First-principles data

Compound; Case; Method; Remark; net Mo growth per cycle at 100 °C [atoms/nm²]; net Mo growth per cycle at 200 °C [atoms/nm²]
Mo(110) surface under thermal ALD of Mo with Mo(CH2CHCHCH2)3, O2 and H2 supplied in turn; doses: 10 Pa for 2 s then 100 Pa for 10 s then 100 Pa for 10 s, with 5 s purges; a mean-field microkinetic model on RPBE//rev-vdW-DF2 (worse than guessing on published processes); "this model missed its lab check; depends on steps whose barriers are unknown; the precursor already loosens a ligand as it lands; the model has no sink for the precursor's carbon, so any that stays limits growth; saturation is unsure, as dense layers rebuild the surface; no growth of Mo, with solid Mo4O11 favoured; that may be false, as this functional puts deposition too far uphill"; 0.00; 0.00